A 2D sheet of hexagonal molybdenum ditelluride (space group P-6m2, #187) (3L) was studied in DFT-LDA, where its cleaving energy equals 0.18 J/m2.
A 2D sheet of rhombohedral Sr2SeBr2 (space group R-3m, #166) (thickness 1 layer) was studied in HSE06+D3, where its cleaving energy equals 0.13 J/m2.
A 2D sheet of monoclinic ReWTaS6 (space group Cm, #8) (thickness 1 layer) was studied in rVV10, where its cleaving energy equals 0.45 J/m2.
A sheet of Mo2SeS3 (space group Pm) (1 layer) was studied in r2SCAN+D3(BJ), where its cleaving energy equals 0.44 J/m2.
Within PET-OMat-S+D3(BJ) (machine-learned potential), a 2D sheet of rhombohedral antimony phosphide (space group R3m, #160) (3L) is found to have a cleaving energy of 1.01 J/m2.
Within SevenNet-l3i5+D3(BJ) (machine-learned potential), a sheet of GaSF (space group P3m1) (1 layer) is found to have a cleaving energy of 0.36 J/m2.
Within SevenNet-0+D3(BJ) (machine-learned potential), a sheet of SbSeCl (space group R-3m) (3 layers) is found to have a cleaving energy of 0.29 J/m2.
A sheet of BiIn3Sb2Te9 (space group Cm) (1 layer) was studied in rVV10, where its cleaving energy equals 0.43 J/m2.
A 2D sheet of alpha-ruthenium(III) iodide (space group R-3, #148) (thickness 1 layer) was studied in r2SCAN+rVV10, where its cleaving energy equals 0.29 J/m2.
A 2D sheet of triclinic Bi2BaF12 (space group P-1, #2) (thickness 1 layer) was studied in SevenNet-l3i5+D3(BJ) (machine-learned potential), where its cleaving energy equals 0.13 J/m2.
Within rVV10, a sheet of W2O3I4 (space group C2/m) (2 layers) is found to have a cleaving energy of 0.33 J/m2.
A sheet of AgP2F12 (space group P-1) (1 layer) was studied in rVV10, where its cleaving energy equals 0.21 J/m2.
A sheet of BiSb3S3Te3 (space group Pm) (1 layer) was studied in HSE06+D3, where its cleaving energy equals 0.21 J/m2.
Within HSE06+D3, a 2D sheet of trigonal scandium(III) sulfide (space group P-3m1, #164) (3L) is found to have a cleaving energy of 0.22 J/m2.
Within MACE-MPA-0+D3(BJ) (machine-learned potential), a 2D sheet of orthorhombic MoSTe (space group Pmmn, #59) (thickness 1 layer) is found to have a cleaving energy of 0.55 J/m2.
Within rVV10, a 2D sheet of rhombohedral SnGeO3 (space group R-3, #148) (thickness 1 layer) is found to have a cleaving energy of 0.34 J/m2.